Calculated properties

Al3NPAs (space group Imm2, orthorhombic) was studied in r²SCAN, where its volume equals 17.1 Å3/atom. Within LDA, MoBr6 (molybdenum bromide) (space group P-31m, trigonal) (at a pressure of 4.5 GPa) is found to have a volume of 23.0 Å3/atom. Ge4S2Se5Te (space group P3m1) was studied in rVV10, where its volume equals 23.6 Å3/atom. Within HSE, Cu3C (space group P6322) is found to have a volume of 11.4 Å3/atom. Within r²SCAN, BeMg4S3Te2 (space group R3m, rhombohedral) is found to have a volume of 25.0 Å3/atom. ZrNiAgAl intermetallic (space group P-6m2, hexagonal) was studied in r²SCAN, where its volume equals 16.5 Å3/atom. Mg3BeP2N6 (space group P1, triclinic) was studied in GGA-PBEsol, where its volume equals 10.0 Å3/atom. Within GGA-PBEsol, IrRh2Al4 intermetallic (space group Cmmm, orthorhombic) is found to have a volume of 14.6 Å3/atom. Within r²SCAN, CdHg2Te3 (cadmium mercury telluride) (space group Cmc21, orthorhombic) is found to have a volume of 35.4 Å3/atom. TaMoIr10 intermetallic (space group C2/m, monoclinic) was studied in r²SCAN+rVV10, where its volume equals 14.4 Å3/atom. Within BEEF-vdW, Ba2HfZrO6 (barium hafnium zirconium oxide) (space group Fm-3m, cubic) ((001) in-plane biaxial strain of -1%) is found to have a volume of 14.8 Å3/atom. TiSi2-type RuAl2 (at a pressure of 3 GPa) was studied in PET-MAD-S 1.6 (machine-learned potential), where its volume equals 13.5 Å3/atom.